First-principles data

- monoclinic ordered ZrSi$_{0.5}$Ge$_{0.5}$ (C2/m, #12): r2SCAN formation enthalpy -0.6 eV per atom
- trigonal RbAg$_3$O$_2$ (P$\bar{3}$m1, #164): PBE+D3 (remark: doubtful: it includes the strain energy of another functional's geometry) formation enthalpy -0.3 eV per atom
- KBi5V4O18 (Cm): PBE+U formation enthalpy -2.1 eV per atom
- orthorhombic ordered Hf$_{0.5}$Zr$_{0.5}$O$_2$ (Cmmm, #65): LDA formation enthalpy -3.8 eV per atom
- HfMo (Cmmm): PBEsol (remark: doubtful: it includes the strain energy of another functional's geometry) formation enthalpy 0.1 eV per atom
- AgCu5Sn2 (Pm): r2SCAN+rVV10 (remark: doubtful: it includes the strain energy of another functional's geometry) formation enthalpy 0.0 eV per atom
- orthorhombic Mn$_3$Ru$_2$Ge$_3$ (Cmcm, #63): PBE formation enthalpy 0.0 eV per atom
- tetragonal CaTiO$_2$S (P4/mmm, #123): MACE-MPA-0 (machine-learned potential) formation enthalpy -2.6 eV per atom
- rhombohedral Ag$_3$BiS$_3$ (R3c, #161): LDA (remark: doubtful: it includes the strain energy of another functional's geometry) formation enthalpy -0.1 eV per atom
- hexagonal ZrWC$_2$ (P$\bar{6}$m2, #187): r2SCAN formation enthalpy -0.2 eV per atom
- hexagonal NiSi (nickel monosilicide) (P6$_3$/mmc, #194), relaxed from the NiAs structure type: PBEsol formation enthalpy -0.5 eV per atom [expt.: NiSi (Pnma): formation enthalpy -20.6 kcal/mol (298 K)]
- rhombohedral GaAlO$_3$ (R3m, #160): PBEsol formation enthalpy -1.9 eV per atom